First-principles data

amorphous InGaZnO4 of low density (5.53 g/cm³), Ga atom (bonded to 4 O; 2.67 Å from the defect) at interstitial H (charge -1; as a hydroxyl; nearest metals Ga at 2.4 Å, Zn at 2.5 Å, Ga at 2.7 Å, In at 2.9 Å and Zn at 3.0 Å)
functional: HSE06 on r²SCAN geometries
remark: such values missed their lab check; a learned potential made the glass; metals trap two of the electrons, and in HSE06 such forms are almost never as stable as charge +1; includes a lasting rearrangement of the glass
⁷¹Ga quadrupole coupling constant (C_Q): -17.2 MHz

Ga2O3 (amorphous), Ga atom (bonded to 4 O; 3.82 Å from the defect) at interstitial H (charge -1; as a hydroxyl; nearest metals Ga at 2.6 Å, Ga at 2.6 Å, Ga at 2.8 Å, Ga at 2.9 Å and Ga at 3.1 Å)
functional: r2SCAN
remark: such values missed their lab check; a learned potential made the glass; metals trap two of the electrons, and in HSE06 such forms are almost never as stable as charge +1; includes a lasting rearrangement of the glass
⁷¹Ga quadrupole coupling constant (C_Q): -3.5 MHz
asymmetry parameter η of the electric field gradient tensor: 0.71